Mg₃Sn₅O₈ [P4mm] by PBE+D3(BJ) → ΔHf -1.68 eV per atom
Sc₂InAlN₄ [P3m1] by PET-OMat-S (machine-learned potential) → ΔHf -1.14 eV per atom
Ba₂BiVO₆ [I4/m] by DFT-PBEsol → ΔHf -2.39 eV per atom
Au₄PbSnP₄ [Amm2] by DFT-PBE → ΔHf -0.15 eV per atom
ZrWN₂ [R-3m] by DFT-PBE → ΔHf -0.88 eV per atom
Zn5SSe3Te [Imm2] by DFT-PBE → ΔHf -0.66 eV per atom
In₂PAs [R3m] by MACE-MPA-0+D3(BJ) (machine-learned potential) → ΔHf -0.18 eV per atom
NaKNb₂O₆ [R3] by MACE-MPA-0 (machine-learned potential) → ΔHf -2.58 eV per atom